Q: What does LAK give for rhombohedral Y3Pd2 [R-3, rhombohedral] (r2SCAN-relaxed structure) (remark: a lower, magnetic state may exist)?
A: The ballistic conductance per area (across the (0001) plane) is 0.303 ×10¹⁵ S/m², the ballistic conductance per area (across the (10-10) plane) is 0.250 ×10¹⁵ S/m², the ballistic conductance per area (across the (11-20) plane) is 0.250 ×10¹⁵ S/m² and the ballistic conductance per area (across the (10-11) plane) is 0.259 ×10¹⁵ S/m².

Task: estimate the r²SCAN result for orthorhombic BaAg [Pnma, orthorhombic] (r2SCAN-relaxed structure, b < c < a).
Answer: ballistic conductance per area (across the (111) plane) 0.272 ×10¹⁵ S/m²

Task: estimate the r²SCAN + SOC result for LaCoSi3 [I4mm] (r2SCAN structure).
Answer: ballistic conductance per area (across the (001) plane) 0.372 ×10¹⁵ S/m², ballistic conductance per area (across the (100) plane) 0.414 ×10¹⁵ S/m², ballistic conductance per area (across the (110) plane) 0.430 ×10¹⁵ S/m², ballistic conductance per area (across the (101) plane) 0.422 ×10¹⁵ S/m² and ballistic conductance per area (across the (111) plane) 0.428 ×10¹⁵ S/m²

Q: What does GGA-PBEsol give for MgCu2-type SrAl2 [Fd-3m, cubic] (r2SCAN-relaxed structure)?
A: The ballistic conductance per area (across the (001) plane) is 0.598 ×10¹⁵ S/m², the ballistic conductance per area (across the (110) plane) is 0.576 ×10¹⁵ S/m² and the ballistic conductance per area (across the (111) plane) is 0.559 ×10¹⁵ S/m².

Q: What does HSE06 give for gamma-MoNi3 (with b the longer of the a and b axes) (remark: not checked against measurements; this method has a lower state, which isn't used)?
A: The ballistic conductance per area (across the (111) plane) is 0.685 ×10¹⁵ S/m² and the ballistic conductance per area (mean over all planes) is 0.720 ×10¹⁵ S/m².

Q: What does LAK give for orthorhombic YPtSn [Pnma, orthorhombic] (r²SCAN geometry, b < a < c setting)?
A: The ballistic conductance per area (across the (111) plane) is 0.449 ×10¹⁵ S/m².

Q: What does HSE06 give for hexagonal InTaSe2 [P-6m2, hexagonal] (r2SCAN-relaxed structure) (remark: the lattice has imaginary phonons at 295 K in one or more functionals)?
A: The ballistic conductance per area (across the (0001) plane) is 0.221 ×10¹⁵ S/m², the ballistic conductance per area (across the (10-10) plane) is 0.360 ×10¹⁵ S/m², the ballistic conductance per area (across the (11-20) plane) is 0.359 ×10¹⁵ S/m² and the ballistic conductance per area (across the (10-11) plane) is 0.363 ×10¹⁵ S/m².

Task: estimate the LAK result for Mg3Sn [P63/mmc] (r2SCAN structure).
Answer: ballistic conductance per area (across the (0001) plane) 0.752 ×10¹⁵ S/m², ballistic conductance per area (across the (10-10) plane) 0.629 ×10¹⁵ S/m², ballistic conductance per area (across the (11-20) plane) 0.636 ×10¹⁵ S/m² and ballistic conductance per area (across the (10-11) plane) 0.703 ×10¹⁵ S/m²